Calculated properties

| compound | case | theory | remark | E_int at R = 0.1 Å [eV] | E_int at R = 0.125 Å [eV] | E_int at R = 0.15 Å [eV] | E_int at R = 0.2 Å [eV] | E_int at R = 0.25 Å [eV] | E_int at R = 0.3 Å [eV] |
|---|---|---|---|---|---|---|---|---|---|
| lithium–yttrium neutral-atom pair in isolation | lowest electronic state found, relative to the separated-atom limit | scalar-relativistic PBE0 | not checked against measurements | 8117.0 | 5620.2 | 4067.2 | 2352.3 | 1512.7 | 1047.5 |